formula; space group; case; functional; remark; atomic volume [Å³/atom]
CaScSb2; #139; +3.6% biaxial strain in the (001) plane; LDA; -; 27.6
Na2AlH5; P4/mmm; -; HSE06; -; 12.2
Ge2Se3; #15; -; PET-OMat-S (machine-learned potential); doubtful: it relaxed to a cell whose proportions differ from the given one's by over 8%; 26.8
Pt5Ni; #123; no spin; r²SCAN; -; 14.5
V3Cr5; P4/mmm; -; GGA-PBEsol; -; 11.7
Mg2TiPN4; #42; -; MACE-MPA-0 (machine-learned potential); -; 11.6
Ag5Tl3; #12; -; HISS; doubtful: the cells may differ in a second way, such as a distortion that only some of them made, so their differences needn't come from the stated change; 21.1
Mg2Co2Ga3; C2/m; +1% biaxial strain in the (001) plane; PET-OMat-S (machine-learned potential); -; 15.8